Simulation summary

Crystal & System & Theory & Remark & Result \\
\hline
O-deficient site (V_O) with added N close to the a-HfO$_{2}$/a-InGaZn$_{4}$O$_{7}$ interface & in the amorphous InGaZn$_{4}$O$_{7}$, 1.8 Å away from interface 1 & r2SCAN meta-GGA & one site in one model; the glass itself may hold the carrier; includes a wider rearrangement of the stack; the same calculation in HSE06 missed its lab check & thermodynamic charge-state transition energy (+4/+3) measured from the valence band top of amorphous InGaZn$_{4}$O$_{7}$ 0.72 eV; thermodynamic charge-state transition energy (+3/-1) measured from the valence band top of amorphous InGaZn$_{4}$O$_{7}$ 1.25 eV \\
an O vacancy with added N near the interface of amorphous Al2O3 on amorphous InGaZn4O7 & 0.1 Å into the amorphous Al2O3 from interface 1 & HSE06 hybrid DFT & one site in one model; the glass itself may hold the carrier; includes a wider rearrangement of the stack; this method missed its lab check & thermodynamic charge-state transition energy (+2/+1) measured from the valence band top of amorphous InGaZn$_{4}$O$_{7}$ 1.60 eV; thermodynamic charge-state transition energy (+2/-1) measured from the valence band top of amorphous InGaZn$_{4}$O$_{7}$ 1.61 eV \\